First-principles data

With r2SCAN ΔSCF on r2SCAN+rVV10 geometries, we obtain for a surface Hf atom (bonded to 7 O; 1.8 Å below the adsorbate-free surface's top heavy atom) beside reacted acetic acid (split into C2H3O2 (on Hf) and H (on O)) on hydroxylated monoclinic HfO2(-111), with 2.3 terminal OH and 2.3 bridging OH per nm² (coverage 0.76 per nm²) (remark: its lab check passed, but had no case like this; other products may be lower; less sure for a transition metal in a compound) a ΔEB(Hf 4f7/2) relative to the substrate line of 0.18 eV, a Hf 4f7/2 CLS in the initial-state approximation, relative to the substrate peak of 0.07 eV and a Hf 4f7/2 final-state shift vs. the substrate line of 0.11 eV.

With HSE06 ΔSCF on r2SCAN+rVV10 geometries, we obtain for a Hf atom (in C7H13HfN2; bonded to 2 N and 5 C, and to N of the surface) of the adsorbed product of the step N-Hf(C5H5)(NMe2)2* + NH3 → N-Hf(C5H5)(NH2)(NMe2)* + HNMe2 (earlier: HfCp(NMe2)3 binds at N-H and loses NMe2 as HNMe2) on Si₃N₄(0001) (β phase, NH₂: 6.0 nm⁻², NH: 6.0 nm⁻²) (adsorbate coverage of 0.67 per nm²) (remark: not checked against measurements; the product may have lower forms; less sure for a transition metal in a compound) a hafnium 4f7/2 binding energy minus that of hafnium bonded to 3 nitrogen and 5 carbon atoms in gaseous HfCp(NMe2)3 of -0.92 eV.

Calculations on a Hf atom (in Cl2Hf; bonded to 2 Cl, and to 4 O of the surface) of the adsorbed product of the step HfCl3* → HfCl2* + Cl* (earlier: HfCl4 dissociates at its bond to Cl) on ZnO(101̄0) (wurtzite, clean surface) (adsorbate coverage of 0.75 per nm²) with r2SCAN ΔSCF on r2SCAN+rVV10 geometries (remark: not checked against measurements; the product may have lower forms; less sure for a transition metal in a compound) yield an EB(Hf 4f7/2) − EB(Hf 4f7/2 of Hf bonded to 4 Cl in gas-phase HfCl₄) of -2.37 eV, a Hf 4f7/2 CLS in the initial-state approximation, relative to Hf bonded to 4 Cl in an isolated HfCl₄ molecule of -1.11 eV and a Hf 4f7/2 BE shift due to final-state effects, referenced to Hf with 4 bonded Cl neighbors in HfCl₄ vapor of -1.26 eV.

With HSE06 ΔSCF on r2SCAN+rVV10 geometries, we obtain for a Hf atom (bonded to 4 Br, and to O of the surface) of intact adsorbed HfBr4 on α-cristobalite SiO₂(101) slab terminated by 2.4 Me3SiO and 2.4 OH groups per nm² of surface (adsorbate coverage of 0.61 per nm²) (remark: not checked against measurements; one of several forms of this termination; less sure for a transition metal in a compound) an EB(Hf 4f7/2) − EB(Hf 4f7/2 of Hf bonded to 4 Br in gas-phase HfBr₄) of -1.40 eV.